Q: What does r2SCAN+rVV10 give for a short-circuited Pt(111)/wurtzite Zn₀.₆₇Mg₀.₃₃O(0001)/Pt(111) capacitor (8 cation planes thick, ordered alloy with zigzag chains of the rarer cation, fcc Pt strained to fit the film, abrupt single-domain model, at the interface that the polarization points toward) (remark: not checked against measurements)?
A: The surface density of contacts between the film's Zn and the electrode's Pt is 14.7 per nm², the minimum d(Zn–Pt) across the interface (film Zn, electrode Pt) is 2.55 angstrom, the average Zn(film)–Pt(electrode) contact distance is 2.72 angstrom, the surface density of contacts between the film's Mg and the electrode's Pt is 11.0 per nm², the minimum d(Mg–Pt) across the interface (film Mg, electrode Pt) is 2.90 angstrom and the average Mg(film)–Pt(electrode) contact distance is 2.91 angstrom.